Q: What does PBEsol give for the band of the antisymmetric C-H stretch of CH3 bonded to C (2 modes per cell) at the reacting site after the step O-H* + O-Si(nPr)Cl2* → (O)2Si(nPr)Cl* + HCl (earlier: Si(nPr)Cl3 binds at O-H and loses Cl as HCl) on amorphous SiO2 with 4.1 OH per nm² (1.5 nm² cell) (remark: not checked against measurements; one small patch, and a learned potential made the glass; the product may have lower forms; rough, from few k-points)?
A: The infrared intensity (per cell, summed over both in-plane directions) is 45 km/mol.

Task: estimate the TASK result for interstitially incorporated F close to where the SiO2 film meets the Si(001) substrate in model 2 (1.3 Å deep in the Si from interface 1, bonds to 2 Si at charge +1 vs. 1 Si at charge -1) (remark: one site in one model; a metastable level in HSE06; includes a wider rearrangement of the stack; the defect moves or rebonds away from this site; the same calculation in HSE06 missed its lab check).
Answer: transition level above valence band of Si (+1/0) 0.24 eV

Q: What does HSE06 on r2SCAN+rVV10 geometries give for a bilayer of PtSSe (S-Pt-Se from the bottom) on PtSSe (Se-Pt-S from the bottom) in AcB CaB stacking (site letters run upward through the stack, cations lowercase and anions uppercase) (remark: not checked against measurements)?
A: The calculated band gap is 1.42 eV.

Q: What does RPBE on rescaled PBEsol geometries give for a freestanding 3 nm thick membrane with (111) surface orientation, made of Ni [Fm-3m, cubic] (15-layer slab)?
A: The largest atomic magnetic moment is 0.71 μB, the lowest atomic magnetic moment (negative if opposed to the largest) is 0.66 μB and the net sum of the atomic magnetic moments (per 15-atom cell) is 10.13 μB.

Task: estimate the G0W0@ωB97X-D3(BJ)//ωB97X-D3(BJ) result for gaseous CoI(CO)3 (name: tricarbonyliodocobalt) (remark: not checked against measurements; a ground state's spin is unsure).
Answer: binding energy of occupied level 7 (counted from the highest, with levels of like energy grouped) 10.4 eV, binding energy of occupied level 8 (counted from the highest, with levels of like energy grouped) 11.0 eV, binding energy of occupied level 9 (counted from the highest, with levels of like energy grouped) 11.2 eV, binding energy of occupied level 10 (counted from the highest, with levels of like energy grouped) 15.6 eV, binding energy of occupied level 11 (counted from the highest, with levels of like energy grouped) 15.9 eV and binding energy of occupied level 12 (counted from the highest, with levels of like energy grouped) 17.1 eV

Q: What does HSE06 give for Ti on Zr's site next to interstitial O in monoclinic ZrO2 [P21/c] (in its lowest form at each charge) (remark: not checked against measurements)?
A: The change in formation energy at a hydrostatic volume change of -1.5% (charge 0) is 39 meV, the change in formation energy at a hydrostatic volume change of +1.5% (charge 0) is -19 meV, the change in formation energy at -2% biaxial strain in the (001) plane (charge 0) is -266 meV, the change in formation energy at +2% biaxial strain in the (001) plane (charge 0) is 153 meV, the change in formation energy at -1% strain under uniaxial stress along [100] (charge 0) is 20 meV and the change in formation energy at +1% strain under uniaxial stress along [100] (charge 0) is -9 meV.

Q: What does rev-vdW-DF2 give for an ordered monolayer of the silanetriol C11H27NO3Si (O-H* + R-Si(OH)3 → O-Si(OH)2R* + H2O, R = 11-aminoundecyl) on β-Si3N4(0001) terminated with 6.0 OH nm⁻² and 6.0 NH nm⁻² (4 molecules/nm², 2 per cell) (remark: this kind of calculation missed its lab check; such tilts were far too large; the silanes aren't cross-linked)?
A: The mean tilt of the tails from the surface normal is 43.5 degrees.

Q: What does harmonic transition-state theory on rev-vdW-DF2 give for the reaction Ti(N(CH3)2)3(Cp)* + H* → Ti(N(CH3)2)3* + CpH* on Si/Ti-terminated C54-TiSi2(131) (axes a < b < c) (remark: this method missed its lab check on barriers; an adsorbate's ring lies on the surface, and has nearly left its metal; only an estimate, as no saddle converged)?
A: The log10 of the forward rate constant in s⁻¹ (200 °C, per site at unit coverages) is 8.2, the log10 of the forward rate constant in s⁻¹ (300 °C, per site at unit coverages) is 8.8 and the log10 of the forward rate constant in s⁻¹ (400 °C, per site at unit coverages) is 9.3.

Task: estimate the RPBE//rev-vdW-DF2 result for Al(CH3)3(ads) → Al(CH3)2(ads) + CH3(ads) on F-covered Rh(111), initial F coverage 9.9 atoms nm⁻² (in-plane cell area 1.01 nm²) (remark: only an estimate, as no saddle converged; a reactant or product has no intact minimum).
Answer: energy of the transition state relative to the gas-phase reactant -2.36 eV and energy of the transition state less that on the clean surface, both relative to the gas -1.51 eV

Task: estimate the r2SCAN+rVV10 result for the etch step (*C)3CH + H(g) → (*C)2CH2 + *C• (H• breaking the C-C back bond) on diamond(111) with one H on each top C atom (simulation cell of 0.88 nm²) (remark: not checked against measurements).
Answer: adsorption energy before reaction (negative if bound) -0.12 eV and reaction energy (from the separated reactants to the product) 1.48 eV

Task: estimate the r2SCAN result for W on Ga's site near the interface of amorphous SiO2 on amorphous InGaZnO4 (0.3 Å into the amorphous InGaZnO4 from interface 1) (remark: one site in one model; shallow levels aren't counted).
Answer: stable charge with the Fermi level at the VBM of amorphous InGaZnO4 3 e and stable charge with the Fermi level at the CBM of amorphous InGaZnO4 2 e

Q: What does transition-state theory on PBEsol give for a single Mo adatom on Cu(100) with Cr in a quarter of its top layer (remark: not checked against measurements; the search for paths was incomplete; a lower route may have been missed; a saddle lies slightly off the traced path; functionals disagree on its spin; the added element's arrangement is assumed; the prefactor is assumed, and may be tenfold off)?
A: The rate per path of exchange with a surface atom (25 °C) is 110 s⁻¹, the rate per path of exchange with a surface atom (100 °C) is 18000 s⁻¹, the rate per path of exchange with a surface atom (250 °C) is 5.7e+06 s⁻¹ and the rate per path of exchange with a surface atom (400 °C) is 1.4e+08 s⁻¹.

Q: What does HSE06-D3(BJ)//r2SCAN+rVV10 give for the etch reaction AlF3(s) + 2 N2H4(g) → AlF3(N2H4)2(g) of bulk AlF3 [R-3c] (remark: only r2SCAN+rVV10 has a lab check's verdict)?
A: The overall reaction energy per atom removed is 0.32 eV.

Q: What does r2SCAN give for an O atom (bonded to 4 In; 3.70 Å from the defect) at interstitial H (charge +1; as a hydroxyl; nearest metals Zn at 2.4 Å, Ga at 2.5 Å, In at 2.6 Å, In at 2.8 Å and In at 2.9 Å) in amorphous oxide with a metal composition of In:Ga:Zn = 4:1:1 (remark: such values missed their lab check; a learned potential made the glass)?
A: The quadrupole coupling C_Q of ¹⁷O is -2.40 MHz and the field-gradient asymmetry η is 0.74.

Task: estimate the PBE0-D3(BJ)//ωB97X-D3(BJ) result for the protonolysis reaction WOCl3F(g) + HCl(g) → WOCl4(g) + HF(g) (remark: the same calculation in ωB97M-V missed its lab check on activation energies).
Answer: activation enthalpy at 298 K (from separated reactants, singlet path) 37.9 kJ/mol

Q: What does HSE06 on r2SCAN geometries give for Ga2O3 [R-3c, rhombohedral] (corundum phase, under uniaxial tensile stress in the [0001] direction) (remark: the same calculation in r2SCAN missed its lab check; in r2SCAN an instability sets in before the peak)?
A: The ideal tensile strength (estimated at r2SCAN's peak strain) is 48.8 GPa.

Q: What does r2SCAN+rVV10 give for rocksalt MgO with 2 Al_Mg and 2 Li_Mg per 16 f.u. (stress-free P4/mmm cell, most stable atomic arrangement found) (remark: not checked against measurements)?
A: The largest displacement of O from its ideal site is 0.17 Å.

Q: What does LAK with a full core hole on r2SCAN geometries give for an O atom (neighbours Ga at 2.04 Å (which has 5 O), In at 2.25 Å (6 O), In at 2.28 Å (6 O), In at 2.32 Å (6 O)) in amorphous In-Ga oxide (In:Ga = 2:1) (defect-free, quenched sample 6, 1 eV broadening, energy scale calibrated to ZnO's measured peak) (remark: not checked against measurements; a learned potential made the glass)?
A: The peak cross-section of the O K-edge absorption (1st of 2 peaks) is 1.05 Mb and the peak cross-section of the O K-edge absorption (2nd of 2 peaks) is 0.77 Mb.

Task: estimate the PBEsol on r2SCAN geometries result for the recoil ejection of Ti from the surface of O-substituted TiN(100) (1.4 O per nm² on N sites), initially bare (Ti launched straight out along the surface normal, 4×Ti-N + 1×Ti-O bonds, 0.20 Å under the highest atom, A = 0.71 nm², T = 0 K) (remark: not checked against measurements; the free atom's calculated spin isn't the real one's).
Answer: frozen-atom removal energy (to take neutral Ti far away with every atom frozen) 10.27 eV

Q: What does r2SCAN with semicore states give for a Ga atom (bonded to 6 O at 1.91 to 2.10 Å) in a-Ga-Zn-O (cation ratio Ga:Zn = 5:1) (non-defective cell, melt-quench realization 3) (remark: such values missed their lab check; a learned potential made the glass)?
A: The quadrupole coupling C_Q of ⁷¹Ga is 17.6 MHz.

Task: estimate the r2SCAN+rVV10 result for the band of the skeletal bend at C bonded to three C and Ru (mixed with the rock of CH3 bonded to C; the highest in wavenumber of 3 such; one mode per cell) at the reacting site after the step Ru(dmbd)(CO)3 → Ru(dmbd)(CO)2* + CO* (dmbd = 2,3-dimethylbutadiene) on pristine W(110) slab (in-plane cell area of 1.1 nm²) (remark: the product may have lower forms).
Answer: share of the named motion in the band 48 %

Task: estimate the r2SCAN result for a Ga atom (bonded to 4 O; 3.12 Å from the defect) at interstitial H (charge -1; as H on metal; nearest metals Zn at 1.7 Å, Zn at 1.8 Å, Ga at 3.1 Å, Zn at 3.1 Å and Ga at 3.2 Å) in amorphous oxide with a metal composition of In:Ga:Zn = 3:2:1 (remark: such values missed their lab check; a learned potential made the glass; usually not the lowest form at this charge; the sign means little, as η is near 1).
Answer: quadrupole coupling C_Q of ⁷¹Ga -15.8 MHz and field-gradient asymmetry η 0.98

Q: What does r2SCAN+rVV10 give for the reaction Si-N + HBr → Si-Br + H-N of one molecule with one Si-N bond in amorphous Si4O5N2 (at one 1.62 Å bond picked for a low transition state, with the attacked Si bonded to 4 N, and the leaving N to 2 Si at an angle of 142° to the bond) (remark: this method missed its lab check on reaction energies; a learned potential made the glass; the attacked bond doesn't fully break)?
A: The free energy of reaction (each gas at 1 bar, 25 °C) is -0.09 eV, the free energy of reaction (each gas at 1 bar, 400 °C) is 0.52 eV and the free energy of reaction (each gas at 1 bar, 900 °C) is 1.31 eV.

Task: estimate the RPBE on r2SCAN geometries result for Rh diffusion by exchange with a vacancy in MoP [P-6m2, hexagonal] (substituting for P, as a complex with a vacant P site) (remark: not checked against measurements; the host rearranges differently round the pair and the lone vacancy).
Answer: solute-vacancy binding energy (positive if they attract) 0.39 eV

Q: What does harmonic transition-state theory on optB88-vdW//rev-vdW-DF2 give for the reaction Ru(C6H6)(chd)* → Ru(cyclo[CCHCHCHCHCH])(chd)* + H* on Ru(10-15) precovered with 1.2 chd per nm² (1.69 nm² cell, chd: 1,3-cyclohexadiene) (remark: the same calculation in rev-vdW-DF2 missed its lab check on clean surfaces' barriers; an adsorbate's ring lies on the surface, and has nearly left its metal; may be too fast, as any rise to the separated fragments isn't counted)?
A: The log10 of the forward rate constant in s⁻¹ (200 °C) is 6.4, the log10 of the forward rate constant in s⁻¹ (300 °C) is 7.5 and the log10 of the forward rate constant in s⁻¹ (400 °C) is 8.4.

Q: What does PBEsol on r2SCAN geometries give for Sn interstitial migration in B2Hf [P6/mmm, hexagonal] (remark: not checked against measurements; may not be converged with the cell's size)?
A: The solution energy at the highest saddle (against bulk Sn) is 17.08 eV.

Q: What does LAK on r2SCAN geometries give for an O atom (bonded to 4 In at 2.16 to 2.38 Å) in amorphous-phase In2O3 (non-defective cell, melt-quench realization 6) (remark: such values missed their lab check; a learned potential made the glass)?
A: The quadrupole coupling C_Q of ¹⁷O is 2.66 MHz.

Q: What does r2SCAN give for interstitial oxygen in amorphous indium gallium zinc oxide (In:Ga:Zn = 1:3:2) (site hosting a peroxide anion at net defect charge 0, cation–O distances 1.88 Å (Ga) and 2.05 Å (Zn) for one atom, 2.13 Å (Zn) and 2.21 Å (In) for the other) (remark: a learned potential made the glass; not checked against measurements, and a related check on crystals missed; a single hole may be bound too weakly; one site in one model; includes a lasting rearrangement of the glass)?
A: The effective correlation energy U is -0.66 eV.

Q: What does ωB97M-V//ωB97X-D3(BJ) give for the gas-phase abstraction Ti(CH3)2Cp2 + H → Ti(CH2)(CH3)Cp2 + H2 (remark: this method missed its lab check on activation energies)?
A: The activation enthalpy at 298 K (from separated reactants, doublet path) is 20.2 kJ/mol.

Task: estimate the r2SCAN result for a Ni interstitial defect in α-quartz GeO2 (in the energetically most favorable arrangement on its migration route) (remark: a rival form or path lies close; not checked against measurements).
Answer: relaxation volume (charge +2, Fermi level at the valence band top) 4.8 Å³ and relaxation volume (charge +2, Fermi level at the conduction band bottom) 18.2 Å³

Task: estimate the rev-vdW-DF2 on r2SCAN+rVV10 geometries result for one Na atom on free-standing graphene with a single C vacancy, at 2% biaxial tension (remark: the same calculation in r2SCAN+rVV10 missed its lab check).
Answer: energy relative to an adatom on the pristine sheet (at its deepest site) -1.09 eV

Task: estimate the RPBE//rev-vdW-DF2 result for the decomposition of chemisorbed or physisorbed CNH to surface-bound CN and H on Si/Ti-terminated Ti5Si3(0001) (remark: the program warned about an electronic state; an adsorbed atom has sunk below the surface).
Answer: activation barrier from the adsorbed reactant 0.02 eV